1. MnFe2(0001) surface in P-3m1, 7.1 Å slab: DFT-PBE (remark: doubtful: it includes the strain energy of another functional's geometry) specific surface energy 3.04 J/m^2
2. wurtzite MgTe(11-20) surface, 9.1 Å slab: DFT (LDA) calculated lowest direct band-gap energy E_dir 2.768 eV; vs experimental value: bulk MgTe (β, wurtzite, P63mc): band gap = 3.49 eV (direct)
3. TiIrO4(0 1 0) surface in Cmmm, 12.9 Å slab: DFT-PBE near-Fermi-level density of states (DOS, window half-width ≈ 0.2 eV) 0.475 states/eV per atom
4. Pd2Au3 in C2/m, (100) surface, 4.0 Å film: rev-vdW-DF2 (remark: doubtful: it includes the strain energy of another functional's geometry) specific surface energy 1.53 J/m^2
5. CdHfO3 in R3c, (11-20) surface, 5.5 Å film: DFT-r2SCAN CBM depth below vacuum 3.65 eV
6. ordered Sn0.5Si2Ge1.5C in Cm, P_Ge center (site 3 of 3), sublattice concentration 1/9: MACE-MPA-0 (machine-learned potential) substitutional energy -0.71 eV
7. SnSe2, V_Sn× center in a sheet, 36-atom simulation cell, biaxially strained in-plane by +1.5%: DFT-PBEsol thickness t measured between outermost atomic centres 4.026 angstrom, mean outward NN displacement Δr around the defect -0.271 angstrom, largest host-atom relaxation distance 1.133 angstrom
8. GeSi2N4(0 1 0) surface in P2_1/m, 7.4 Å slab: HSE06@PBE calculated lowest direct band-gap energy E_dir 2.260 eV
9. Ge11Si in P1, Li_i× center, Si-rich environment, 36 atoms per supercell: LAK (remark: doubtful: it includes the strain energy of another functional's geometry) E_form 0.90 eV
10. ordered Cd0.5Zn0.5S0.25Se0.75 in Pm: DFT-PBEsol directionally averaged hole effective mass (harmonic mean) 0.236 m_e, arithmetic mean of the Voigt and Reuss shear moduli 20.63 GPa, polycrystalline Young's modulus (Hill) 55.51 GPa, highest Γ-point phonon frequency of the simulation cell 297.9 cm⁻¹, isotropic Poisson ratio (VRH) 0.345, longitudinal wave speed cL in a polycrystal 4.052 km/s
11. NiCuAl in P3m1: DFT-PBE elastic tensor component C13 84.92 GPa, elastic tensor component C33 266.4 GPa, elastic tensor component C44 51.38 GPa, isotropic Poisson ratio (VRH) 0.328, longitudinal wave speed cL in a polycrystal 5.548 km/s, shear sound speed (polycrystalline) 2.810 km/s
12. LaRu3SiGe in P6_3/mmc: DFT (LDA) V/N 16.5 Å³/atom